At the r²SCAN+U level, SrCuF₄ (I4₁/a) shows a Cu quadrupolar coupling magnitude of 113 MHz, a highest ν_NQR(Cu) of 56.6 MHz, a principal component of the electric field gradient at the fluorine site of 8.90 ×10²¹ V/m² and an asymmetry parameter η of the F EFG tensor of 0.25.

At the DFT-r2SCAN level, Mg₄AuBi (P4/mmm) shows a Bi quadrupolar coupling magnitude of 169 MHz and a highest ν_NQR(Bi) of 28.2 MHz.

According to r²SCAN+rVV10, MgCr₂S₄ (P3̄m1) has a Cr quadrupolar coupling magnitude of 1.29 MHz and a highest ν_NQR(Cr) of 0.645 MHz.

According to DFT-r2SCAN, La2TiRh3P4 (P-4m2) has a Ti quadrupolar coupling magnitude of 10.2 MHz and a highest ν_NQR(Ti) of 2.18 MHz.

According to DFT-r2SCAN, Sc2ZrGa2 (P4/mbm) has a Zr quadrupolar coupling magnitude of 22.5 MHz, a highest ν_NQR(Zr) of 6.74 MHz, a principal component of the electric field gradient at the gallium site of 7.50 ×10²¹ V/m², an asymmetry parameter η of the Ga EFG tensor of 0.86, a Ga quadrupolar coupling magnitude of 31.0 MHz and a highest ν_NQR(Ga) of 17.3 MHz.

According to r²SCAN+U, SrNiF₄ (P2₁/c) has a Ni quadrupolar coupling magnitude of 6.19 MHz and a highest ν_NQR(Ni) of 3.12 MHz.

According to DFT-r2SCAN, Mg₄In₄Sn₅ (I4/m) has an In quadrupolar coupling magnitude of 33.0 MHz and a highest ν_NQR(In) of 5.50 MHz.

At the DFT-r2SCAN level, Zr₂Ni₂AlSb (I4̄2d) shows a Ni quadrupolar coupling magnitude of 14.5 MHz, a highest ν_NQR(Ni) of 8.27 MHz, a principal component of the electric field gradient at the aluminum site of -0.29 ×10²¹ V/m², an asymmetry parameter η of the Al EFG tensor of 0.00, an Al quadrupolar coupling magnitude of 1.04 MHz and a highest ν_NQR(Al) of 0.312 MHz.

According to DFT-r2SCAN, Rh₅Ga₂Al (Pbam) has an Al quadrupolar coupling magnitude of 3.75 MHz and a highest ν_NQR(Al) of 1.01 MHz.

According to DFT-r2SCAN, NbCuGe (Pnma) has a Cu quadrupolar coupling magnitude of 5.65 MHz, a highest ν_NQR(Cu) of 2.98 MHz, a principal component of the electric field gradient at the germanium site of 6.48 ×10²¹ V/m², an asymmetry parameter η of the Ge EFG tensor of 0.17, a Ge quadrupolar coupling magnitude of 30.7 MHz and a highest ν_NQR(Ge) of 5.11 MHz.

According to DFT-r2SCAN, Y₃Rh₉Sn₃As₂ (P6̄2m) has an As quadrupolar coupling magnitude of 19.9 MHz and a highest ν_NQR(As) of 9.94 MHz.

According to DFT-r2SCAN, Ba₂Pt₆InSi (C2/m) has an In quadrupolar coupling magnitude of 418 MHz, a highest ν_NQR(In) of 69.1 MHz, a principal component of the electric field gradient at the silicon site of -3.75 ×10²¹ V/m² and an asymmetry parameter η of the Si EFG tensor of 0.56.